Computed values

| Crystal | Space group | Case | Theory | Remark | Result |
|---|---|---|---|---|---|
| wurtzite aluminium nitride | P63mc | magnesium-calcium pair (Mg_{Al}–Ca_{Al}), charge 0, spin 1, about Cs symmetry, nucleus: N with 4 Al at 1.86 to 1.90 Å, 2.79 Å from the atom with the most spin, mean of 2 alike | DFT-HSE06 | the ground state is unsure; the sign means little, as η is near 1 | ¹⁴N quadrupole coupling constant e²qQ/h -0.18 MHz; quadrupole asymmetry parameter 0.95 |
| wurtzite GaN | P63mc | B on Ga's site next to Ca on Ga's site, charge 0, spin 1/2, about Cs symmetry, nucleus: N with 4 Ga at 1.94 to 1.95 Å, 2.99 Å from the atom with the most spin, mean of 2 alike | DD-PBE0 on HSE06 geometries | the sign means little, as η is near 1 | ¹⁴N quadrupole coupling constant e²qQ/h -0.12 MHz |